Calculated properties

## PtIrTi$_6$ (Pm$\bar{3}$)
r²SCAN results
Curie Weiss temperature: 109 K